{"formula": "ordered TiFeRhGa0.5Al0.5", "sg": "P-4m2", "case": "sheared by +4.5% between the [100] and [001] axes", "xc": "BEEF-vdW", "total energy per atom referenced to zero strain [meV per atom]": 9.406, "shearing stress (τ) [GPa]": 5.036}
{"formula": "AgBC4PN3", "sg": "R3m", "case": "+1.2% uniaxial deformation along [11-20]", "xc": "DFT (PBEsol)", "total energy per atom referenced to zero strain [meV per atom]": 0.082, "σ_uniaxial (tensile > 0) [GPa]": 0.157}